Computed values

In2SbAlAs4 (R3m) by rev-vdW-DF2 (remark: doubtful: it includes the strain energy of another functional's geometry) → energy of formation -0.04 eV/atom
ZrRu4Ga3 (P4/mmm) by r2SCAN → energy of formation -0.51 eV/atom
NaSr2Nb3O10 (P4/mmm) by PBEsol → energy of formation -2.81 eV/atom
V6Mo3Mn2Cr (Cmmm) by vdW-DF-C09 (remark: doubtful: it includes the strain energy of another functional's geometry) → energy of formation -0.15 eV/atom